Simulation summary

Calculations on Pt3Ni3GeSi2 (space group I-4m2) (under 6 GPa) with r²SCAN yield a relative volume variation of -2.834 %.